Simulation summary

Compound, Symmetry, System, Theory, Remark, ⁶⁹Ga isotropic hyperfine coupling [MHz], Ga-69 dipolar hyperfine constant A_dip (A∥ = A_iso + 2A_dip) [MHz]
cubic GaAs, -, "Ga–Ga defect pair (Ga_As–Ga_As), charge 0, spin 1, about Cs symmetry, nucleus: Ga with 3 As at 2.44 to 2.45 Å and 1 Ga at 2.57 Å, 2.57 Å from the atom with the most spin, mean of 2 alike", r2SCAN on HSE06 geometries, the ground state is unsure; the isotropic part lacks core polarization; in a test radical the isotropic part was over 25% off the all-electron value, 139, 33.4
wurtzite GaN, -, "S–vacancy defect pair (S_N–Va_Ga), charge +1, spin 3/2, about C3v symmetry, nucleus: Ga with 3 N at 1.92 to 1.93 Å and 1 S at 2.29 Å, 3.32 Å from the atom with the most spin, mean of 3 alike", DD-PBE0 on HSE06 geometries, the ground state is unsure; the isotropic part lacks core polarization, -0.24, 1.03
β-Ga2O3, C2/m, "Li–Li defect pair (Li_Ga–Li_i), charge 0, spin 1/2, on the Ga site with 4 O at a mean 1.84 Å, about C1 symmetry, nucleus: Ga with 4 O at 1.82 to 1.87 Å, 3.26 Å from the atom with the most spin", r2SCAN on HSE06 geometries, "a lower, rearranged state exists; the isotropic part lacks core polarization; in a test radical the isotropic part was over 25% off the all-electron value", -23.2, 0.62
wurtzite AlN, P63mc, "Ga–N defect pair (Ga_Al–N_i), charge +1, spin 1, about Cs symmetry, nucleus: Ga with 4 N at 1.89 to 1.96 Å, part of the defect, 1.96 Å from the atom with the most spin", PBEsol on HSE06 geometries, the isotropic part lacks core polarization, 62.4, 12.2